How well do first-principles methods describe Pd7Se4 (P21212)?

Density. Calculations give 9.27 g/cm³ with r2SCAN+rVV10, 9.12 g/cm³ with DFT (r2SCAN) and 9.21 g/cm³ with hybrid DFT (HSE06). In the lab it is 9.39 g/cm³ (annealed at 405 C).